Within r²SCAN, an In atom (bonded to 6 O at 2.05 to 2.50 Å) in amorphous InGaZnO<sub>4</sub> generated with a cooling rate of 270 K/ps (quenched structure 7, no defects) (remark: such values missed their lab check, which had only other elements; a learned potential made the glass) is found to have a nuclear quadrupole interaction constant C_Q(¹¹⁵In) of 364 MHz and a quadrupolar asymmetry of 0.68.